Calculated properties

Q: What does r2SCAN+rVV10 give for Tl2AuSn3S8 in R3m?
A: The formation energy is -0.35 eV/atom.

Q: What does DFT (r2SCAN) give for NaLiCl2 in P4/mmm?
A: The formation energy is -2.05 eV/atom.